α-Sr2VO4 [I4/mmm], (001) surface, 12.6 Å film | rev-vdW-DF2 | DOS within ~0.2 eV of E_F: 0.374 states/eV per atom | spin polarisation in the vicinity of the Fermi level: 84.18 %
La₂AgP₂O [C2/m, No. 12], mercury-on-silver substitution (HgAg), substituted fraction x = 1/6 | r2SCAN | substitutional energy: 0.85 eV
PtNi₆ [R3̄, No. 148] | HSE06 | net magnetic moment μ: 0.84 μB/atom
Hf2Nb3C5 [C2/m] | HSE06 | DOS within ~0.4 eV of E_F: 0.234 states/eV per atom